| formula | space group | theory | speed of sound (longitudinal, polycrystalline) [km/s] | shear sound speed (polycrystalline) [km/s] | Debye temperature derived from elastic moduli [K] |
|---|---|---|---|---|---|
| cubic cesium hexafluorostannate(IV) | #225 | SevenNet-l3i5 (machine-learned potential) | 2.157 | 1.096 | 129.1 |